First-principles data

Formula, Symmetry, System, Functional, Remark, Result
amorphous indium gallium zinc oxide with an atomic ratio of In:Ga:Zn = 2:1:2, -, "O atom (bonded to 3 In and 1 Ga; 2.62 Å from the defect) at interstitial H (charge -1; as H on metal; nearest metals In at 1.9 Å, In at 2.0 Å, Zn at 3.1 Å, Zn at 3.2 Å and In at 3.3 Å)", HSE06 on r2SCAN geometries, such values missed their lab check; a learned potential made the glass; the structure isn't a minimum in HSE06; usually not the lowest form at this charge, ¹⁷O NMR quadrupolar coupling parameter C_Q 1.73 MHz
B2 rhodium aluminide, Pm-3m, -, optB88-vdW//rev-vdW-DF2, not checked against measurements, harmonic-level free energy change on formation from the elements at 200 °C -1.053 eV/atom; harmonic-level free energy change on formation from the elements at 300 °C -1.049 eV/atom; harmonic-level free energy change on formation from the elements at 400 °C -1.044 eV/atom
TaN, P-6m2, "interstitial He, most stable site, He next to 3 N and 6 Ta, He taken from He gas", r2SCAN+rVV10 on rescaled r2SCAN geometries, not checked against measurements, heat of solution without zero-point correction 5.12 eV; heat of solution with the ZPE correction calculated in r2SCAN 5.29 eV
the reaction Ni(iPr-amd)2* → Ni(CH3CH(CH3)NC(CH3)NC(CH3)CH3)(iPr-amd)* + H* on Al/Ni-terminated NiAl(110) precovered with 0.6 iPr-amd per nm², -, "1.64 nm² cell, iPr-amd: N,N'-diisopropylacetamidinate", RPBE//rev-vdW-DF2, -, "Ea,app (from the gas-phase reactant) 2.52 eV"
bulk Ge (Fd-3m) containing Bi_Ge defects at a site fraction of 0.463% (2.0×10²⁰ cm⁻³), -, "periodic doping, neutral charge state, lattice vectors held at pristine r2SCAN values, -43m symmetry at the dopant", r2SCAN, not checked against measurements, mean NN distance dNN of Bi 2.699 Å; Bi displacement from the substitutional site 0.00 Å; average nearest-neighbor distance of the replaced atom in the undoped crystal 2.458 Å
low-density amorphous InGaZnO4 (5.24 g/cm³), -, "O atom (bonded to 3 In; 2.96 Å from the defect) at an O vacancy holding one H (charge -1; as H on metal; the missing O was bonded to 1 In and 2 Zn; nearest metals In at 1.7 Å, Zn at 1.8 Å, Zn at 1.9 Å, Zn at 2.5 Å and Zn at 3.2 Å)", r2SCAN, "not checked against measurements; a learned potential made the glass; metals trap two of the electrons, and in HSE06 such forms are almost never as stable as charge +1; without the cell's charged background, about 0.2 eV higher per unit of positive charge; with the core hole its sign may differ", initial-state O 1s binding energy relative to the average for oxygen in the defect-free film -0.41 eV; initial-state O 1s core-level shift (CLS) from the same atom's binding energy in the pristine structure -0.03 eV
gaseous MeCH=NH, -, name: ethanimine, PBE0-D3(BJ)//ωB97X-D3(BJ), -, vertical ionization potential 10.06 eV; IP_ad 9.25 eV
Ti(C6H6)(NH3)(ads) → Ti(C6H6)(ads) + NH3(ads) on mixed-terminated (N/Ti) TiN(100), -, -, rev-vdW-DF2, this method puts whole depositions too far uphill, energy of reaction with all species adsorbed separately 0.11 eV
SiH3(NiPr2) on an otherwise clean Ru(0001) surface, -, "undissociated, 0.99 molecules/nm²", r2SCAN+rVV10, "at best metastable, as a reacted form is lower in r2SCAN+rVV10", "min. d(H–Ru), adsorbate H to surface Ru 1.97 Å; maximum adsorption-induced C–H bond length change 0.073 Å; maximum adsorption-induced C–N bond length change -0.032 Å; maximum adsorption-induced Si–N bond length change 0.029 Å"
Zn0.67Mg0.33O in the NaCl (B1) structure containing 16.7% beryllium on the metal sites, -, "zero external stress, random alloy modelled by one Zn24Mg16Be8O48 SQS", LDA, the same calculation in r2SCAN+rVV10 missed its lab check, energy relative to the wurtzite-type (B4) structure 139.7 meV per formula unit
m-hafnium(IV) oxide, -, "In substituting for Hf (InHf), charge 0, spin 1/2, about C1 symmetry, nucleus: O with 3 Hf at 2.09 to 2.15 Å and 1 O at 2.33 Å, 2.33 Å from the atom with the most spin", r2SCAN on HSE06 geometries, "a lower, rearranged state exists", e²qQ/h for ¹⁷O -4.69 MHz; atomic spin population (Voronoi partitioning) 0.306 electrons
hydroxylated wurtzite ZnO(0001) (5.6 bridging OH nm⁻²), -, "reaction O-H* + ZrCp(NMe2)3 → O-Zr(C5H5)(NMe2)2* + HNMe2 (first ligand exchange), 1.08 nm² slab cell", HSE06-D3(BJ)//r2SCAN+rVV10, not checked against measurements; other bonds change too; the polar slab has an unscreened field, ΔE_rxn from the separated reactants to the separated products -2.37 eV; reaction energy excluding product desorption (separated reactants to adsorbed products) -2.63 eV; desorption energy of the volatile product 0.26 eV
pristine p(2×2)-reconstructed Si(100) with buckled dimers, -, "O atom (bonded to N) of intact adsorbed N2O, adsorbed at a surface density of 0.85 × 10¹⁴ per cm²", PBEsol ΔSCF on r2SCAN+rVV10 geometries, "not checked against measurements; at best metastable, as a reacted form is lower; less sure, as electrons probably drifted into a level that the hole pulls down", O 1s binding energy shift relative to O bonded to N in gas-phase N2O -5.89 eV
clean W(110), -, "Mo(CO)6 adsorbed on a full inhibitor layer of hexanethiol (bound by HexSH → C6H13S* + ½ H2; 6.1 per nm²), less one molecule per cell,, lateral cell area: 1.48 nm²", transition-state theory on rev-vdW-DF2//r2SCAN+rVV10, not checked against measurements; the reference layer relaxed to a lower form; with estimated vibrations, log10 of the molecular desorption rate constant in s⁻¹ at 150 °C 12.9
Sb-doped antipolar orthorhombic Pbca Hf0.5Zr0.5O2 with 12.5% Sb on the cation sites and 3.12% charge-compensating O vacancies on the O sites, -, "zero external stress, random alloy modelled by one Hf14Zr14Sb4O62 SQS", LDA, not checked against measurements, energy relative to the polar orthorhombic Pca2_1 phase 9.7 meV per formula unit
amorphous indium gallium zinc oxide with an atomic ratio of In:Ga:Zn = 3:2:1, -, "In atom (bonded to 6 O; 3.79 Å from the defect) at an O vacancy (charge 0; the missing O was bonded to 2 In and 1 Zn; nearest metals In at 1.6 Å, In at 2.3 Å, Ga at 2.8 Å, Zn at 2.9 Å and Ga at 3.4 Å)", HSE06 on r2SCAN geometries, "such values missed their lab check, which had only other elements; a learned potential made the glass", C_Q(¹¹⁵In) -215 MHz
the reaction 1/2 [IrCl3]2(g) + 1/2 (CH3)2NNH2(g) → Ir(s) + HCN(g) + 3 HCl(g), -, -, ωB97M(2) with measured sublimation enthalpies, the same calculation in ωB97M-V missed its lab check, enthalpy of reaction at 298 K -0.92 eV
substitutional V on the Mo site next to a vacancy of Se in a freestanding 2H-MoSe2 monolayer, -, -, HSE06, a hybrid suits the metal reservoir poorly; not checked against measurements, "formation energy when neutral (from bcc V, bcc Mo and solid Se) 2.70 eV"
the reaction CH3NC(CH3)NCH2* + O* → CH3NC(CH3)NCH* + OH* on Co(0001), -, -, RPBE//rev-vdW-DF2, not checked against measurements, energy of reaction with all species adsorbed separately 0.11 eV
atomic F adlayer on the Si-terminated ZrSi2(021) surface (c < a < b), -, simulation cell of 0.92 nm² in the surface plane, rev-vdW-DF2, not checked against measurements; the surface itself rearranges; lies above a mixture of thinner and denser layers in rev-vdW-DF2, "E_form per adsorbate (mean, 8.7 nm⁻², F2(g) reference) -4.03 eV"
Pd3Pb2As (palladium lead arsenide), Cmc2_1, "crystal structure from r²SCAN, lattice constants ordered c < b < a", LAK, -, "resistivity–mean free path product for transport along a, constant-λ approximation 25.9 ×10⁻¹⁶ Ω m²; ρλ along the b axis at constant λ 23.4 ×10⁻¹⁶ Ω m²; product of bulk resistivity and electron mean free path for current along c, with constant mean free path 22.7 ×10⁻¹⁶ Ω m²; constant-mean-free-path ρλ (harmonic mean over the three principal axes) 23.9 ×10⁻¹⁶ Ω m²"
the gas-phase reaction GeCl3(iPr-amd) → GeCl3 + iPr-amd, -, "iPr-amd: N,N'-diisopropylacetamidinato", a collision-limit estimate on PBE0-D3(BJ), not checked against measurements, "log10 k∞ (s⁻¹), upper bound, 200 °C -13.3; log10 k∞ (s⁻¹), upper bound, 300 °C -7.3; log10 k∞ (s⁻¹), upper bound, 400 °C -3.1"
NF3⁺ formation from gas-phase F3NO (e⁻ + F3NO → NF3⁺ + O + 2e⁻), -, -, B2GP-PLYP-D3(BJ)//ωB97X-D3(BJ), not checked against measurements, thermochemical threshold at 0 K 15.36 eV
amorphous In-Ga-Zn oxide (In:Ga:Zn = 2:3:1), -, "O atom (bonded to 1 In and 2 Ga; 2.60 Å from the defect) at interstitial H (charge -1; as H on metal; nearest metals Ga at 1.6 Å, In at 2.2 Å, Ga at 3.0 Å, Zn at 3.0 Å and Ga at 3.3 Å)", r2SCAN, "not checked against measurements; a learned potential made the glass; usually not the lowest form at this charge; includes a lasting rearrangement of the glass; without the cell's charged background, about 0.2 eV higher per unit of positive charge; with the core hole its sign may differ", initial-state O 1s binding energy relative to the average for oxygen in the defect-free film 0.21 eV; initial-state O 1s core-level shift (CLS) from the same atom's binding energy in the pristine structure 0.02 eV
GaN (P63mc) with Mg on 6.25% of the Ga sites (2.7×10²¹ cm⁻³), -, "periodic array of neutral dopants, at the undoped r2SCAN lattice, no spin-orbit coupling", HSE06 on r2SCAN geometries, not checked against measurements, "dopant-induced shift ΔE of the lowest-lying sublevel of the minority-spin valence-band edge -0.180 eV; minority-spin spectral weight of the lowest level of the split valence band edge 24 %; minority-spin VB edge shift (doped − undoped), second-lowest split level 0.423 eV; spectral weight of the second-lowest-energy component of the split valence band maximum in the minority-spin channel 72 %"
perovskite-type SrTiO3 in which barium replaces 1 of the strontium atoms in 4 formula units, -, "(111) film clamped to the lattice of SrRuO3, space group Pm, pseudocubic axes a ≤ b ≤ c", LDA, the same calculation in PBEsol on the r2SCAN+rVV10 structure missed its lab check; for one orientation of the dopants; its symmetry isn't settled, optical dielectric constant ε_opt (E ∥ a) 6.41; relative permittivity at optical frequencies for E ∥ b 6.36; high-frequency dielectric constant along c 6.36
Al2O3 on Al0.25Ga0.75N(0001), -, "O vacancy (charge 0; 3.9 Å into the amorphous Al2O3 from the interface at the N face (000-1) of Al0.25Ga0.75N; nearest its centre are Al at 1.8 Å, Al at 2.0 Å and Al at 2.1 Å) in a stack", PBEsol on HSE06 geometries, atoms' shifts narrowly missed their lab check; one small model of the interface; the glass has partly ordered, defect-induced initial-state ΔEB(Al 2p) for one atom at a distance of 1.8 Å from the defect center -0.05 eV; defect-induced initial-state ΔEB(Al 2p) for one atom at a distance of 2.0 Å from the defect center 0.14 eV; defect-induced initial-state ΔEB(Al 2p) for one atom at a distance of 2.1 Å from the defect center -0.07 eV; defect-induced initial-state ΔEB(Al 2p) for one atom at a distance of 2.2 Å from the defect center -0.06 eV; defect-induced initial-state ΔEB(O 1s) for one atom at a distance of 2.4 Å from the defect center 0.19 eV; defect-induced initial-state ΔEB(O 1s) for one atom at a distance of 2.5 Å from the defect center 0.24 eV
electron-impact ion-pair formation from gas-phase SnBr3 giving SnBr2⁺ and Br⁻, -, -, r2SCAN-D4//ωB97X-D3(BJ), not checked against measurements, thermochemical threshold at 0 K 7.67 eV
"one Sn atom on free-standing monolayer 1H-MoSe2 with two Se vacancies, one in each face and as close as they can be", -, -, HSE06+rVV10 on r2SCAN+rVV10 geometries, not checked against measurements, cross-layer diffusion barrier starting at the landing site 2.10 eV
CrB-type scandium monosilicide, -, -, r2SCAN+rVV10//rev-vdW-DF2, "counts from a magnetic state of an element, which rev-vdW-DF2 finds nonmagnetic", formation enthalpy at 298 K including harmonic vibrational contributions -0.900 eV/atom
amorphous HfO2/amorphous InGa3Zn2O8 heterostructure, -, interface ID: 1, TASK, one small model of the interface; the same calculation in HSE06 missed its lab check, "valence band offset, EV(a-InGa3Zn2O8) − EV(a-HfO2) -0.42 eV; conduction band offset, EC(a-HfO2) − EC(a-InGa3Zn2O8) 3.03 eV"
L12 scandium trialuminide, -, "(110) surface orientation, [001] transport direction, no grain boundaries, purely diffuse surface scattering", r2SCAN + a Boltzmann size-effect model, not checked against measurements; its bulk resistivity comes from a calculation that missed its lab check, resistivity of a 5 nm wide square wire at 295 K 38.6 μΩ·cm; resistivity of a 10 nm wide square wire at 295 K 22.2 μΩ·cm; resistivity of a 20 nm wide square wire at 295 K 13.9 μΩ·cm